Calculated properties

wurtzite AlN, substitutional cobalt impurity at the aluminum site, charge -2, spin 1, about C1 symmetry, nucleus: Al with 4 N at 1.81 to 1.92 Å, 3.02 Å from the atom with the most spin by PBEsol on HSE06 geometries => ²⁷Al nuclear quadrupole coupling constant (NQCC) -7.07 MHz, atomic spin population (Voronoi partitioning) -0.003 electrons
corundum (Al2O3), substitutional vanadium impurity at the aluminum site, charge -1, spin 3/2, about C3 symmetry, nucleus: Al with 6 O at 1.84 to 2.01 Å, 2.78 Å from the atom with the most spin, mean of 3 alike by DD-PBE0 on HSE06 geometries => ²⁷Al nuclear quadrupole coupling constant (NQCC) 1.71 MHz, atomic spin population (Voronoi partitioning) 0.004 electrons